Simulation summary

DFT-r2SCAN run on MgCo₂BiO₆ in R3, under 16 GPa finished: unit-cell edge length a = 5.098 angstrom, length of lattice vector c = 12.46 angstrom, D_calc = 7.946 g cm⁻³, average nearest-neighbour interatomic distance = 1.908 angstrom, shortest bond length from Bi to its first coordination sphere = 2.157 angstrom, distance from Bi to its farthest first-shell neighbor = 2.333 angstrom
DFT-r2SCAN run on LaYSc₂O₆ in P4/mmm finished: unit-cell edge length a = 4.026 angstrom, length of lattice vector c = 8.048 angstrom, D_calc = 5.268 g cm⁻³, average nearest-neighbour interatomic distance = 2.170 angstrom